Simulation summary

LaYScAlO₆ (R3, #146) by DFT-PBEsol → static relative permittivity 22.0
Cd₂Si₂P₃As (C2, #5) by DFT-PBEsol (remark: doubtful) → static relative permittivity 14.0